Calculated properties

DFT-r2SCAN run on amorphous Ru₅₀Ti₅₀ (a-Ru₅₀Ti₅₀), non-spin-polarized DFT, bonding tolerance of 0.45 Å on the covalent radii sum (remark: a learned potential made the glass) finished: mean number of Ru neighbours of Ru = 5.35, mean number of Ti neighbours of Ru = 7.16, mean number of Ru neighbours of Ti = 7.16, mean number of Ti neighbours of Ti = 6.56
DFT-r2SCAN run on amorphous Ru₇₀Ta₃₀ (a-Ru₇₀Ta₃₀), non-spin-polarized DFT, bonding tolerance of 0.45 Å on the covalent radii sum (remark: a learned potential made the glass) finished: mean number of Ru neighbours of Ru = 7.79, mean number of Ta neighbours of Ru = 4.54, mean number of Ru neighbours of Ta = 10.60, mean number of Ta neighbours of Ta = 3.67